Computed values

When a CuInP2S6-type monolayer of CuAlP2Se6 (in a form with no polar shift, on the polar form's lattice) is calculated with DFT-LDA (remark: not checked against measurements), the energy relative to the polar form is -21.69 meV per 10-atom cell.
We ran r²SCAN+rVV10 on 1L CuSbP2S6 (CuInP2S6 prototype) (antipolar, alternating rows of cells oppositely polarized, at the polar structure's cell) (remark: not checked against measurements) and found that its energy relative to the polar form is -3.3 meV per 10-atom cell.